CdHg2ZnTe4 [I-4], +1.6% biaxial strain in the (001) plane; SOGGA; average volume per atom: 32.6 Å³/atom
Mo$_4$Cu$_3$Ni$_3$ [P3m1, No. 156]; MACE-MPA-0 (machine-learned potential); average volume per atom: 13.5 Å³/atom